Simulation summary

| formula | symmetry | system | functional | remark | result |
|---|---|---|---|---|---|
| β-Si3N4 | P63/m | Ge on Si's site next to interstitial H, charge 0, spin 1/2, about Cs symmetry, nucleus: Si with 4 N at 1.71 to 1.74 Å, 2.91 Å from the atom with the most spin, mean of 2 alike | PBEsol on HSE06 geometries | this charge is never the stable one | net spin on the atom (in its Voronoi cell) 0.003 electrons |
| 4H-SiC | - | Cl substituting for C adjacent to a Si monovacancy, 4H polytype, charge 0, spin 1/2, on the hexagonal site of C and the quasi-cubic site of Si, about C1 symmetry, nucleus: Si with 4 C at 1.84 to 1.90 Å, 1.84 Å from the atom with the most spin, the higher in isotropic coupling's size of 2 such | hybrid DFT (HSE06) | - | net spin on the atom (in its Voronoi cell) 0.003 electrons; net s spin on the atom (in its PAW sphere) -0.003 electrons; net p spin on the atom (in its PAW sphere) -0.009 electrons; net d spin on the atom (in its PAW sphere) 0.009 electrons |
| diamond cubic Si | No. 227 | Fe at a substitutional site, charge -1, spin 5/2, about Td symmetry, nucleus: Si with 4 Si at 2.34 to 2.36 Å, 3.86 Å from the atom with the most spin, mean of 12 alike | r²SCAN on HSE06 geometries | - | net spin on the atom (in its Voronoi cell) 0.030 electrons |
| HfO2 | Pca21 | N on O's site next to a vacancy of O, charge 0, spin 1/2, on the O site with 3 Hf at a mean 2.10 Å and the O site with 4 Hf at a mean 2.18 Å, about C1 symmetry, nucleus: Hf with 6 O at 2.06 to 2.26 Å and 1 N at 2.14 Å, 6.39 Å from the atom with the most spin | DD-PBE0 on HSE06 geometries | the electron may be partly the host's own | net spin on the atom (in its Voronoi cell) 0.010 electrons |